First-principles data

When BaMnNH [P4/nmm] is calculated with r2SCAN, the formation enthalpy is -0.57 eV per atom.

We ran PBE on SmRu [Pm-3m] and found that its formation enthalpy is -0.12 eV per atom.

When CuWO3F2 [P2_1/m] is calculated with r2SCAN, the formation enthalpy is -2.13 eV per atom.

We ran vdW-DF3-opt2 on PdSeS [P2_1/c] and found that its density ρ is 5.92 g/cc and its E_hull (compound itself excluded from the hull) is 37 meV per atom.

We ran r²SCAN+rVV10 on Pb2PO3F3 [Cc] and found that its density ρ is 7.00 g/cc, its E_hull (compound itself excluded from the hull) is 2 meV per atom and its E_coh is 4.74 eV per atom.

We ran r2SCAN on ScW2O6 [P4_2/mnm] and found that its formation enthalpy is -2.56 eV per atom.

When TaOsSi [Pnma] is calculated with PBE, the volume per atom is 15.0 A^3/atom.

When Rb2Te3 [Pnma] is calculated with HSE06, the calculated direct gap Eg^dir is 1.64 eV.

We ran evGW0 on Na2HgO2 [I4/mmm] and found that its calculated band-gap energy is 3.59 eV.

When Li2SiN2 [I-42d] is calculated with r2SCAN, the density ρ is 2.57 g/cc, the E_hull (compound itself excluded from the hull) is 47 meV per atom and the E_coh is 4.55 eV per atom.

We ran r2SCAN on NaTlPb2 [P4/mmm] and found that its density ρ is 9.23 g/cc, its E_hull (compound itself excluded from the hull) is 16 meV per atom, its E_coh is 2.33 eV per atom and its N(EF) is 0.55 per eV per atom.

We ran r²SCAN+U on Li2Co2GeO5 [P-1] and found that its density ρ is 5.19 g/cc and its E_hull (compound itself excluded from the hull) is 36 meV per atom.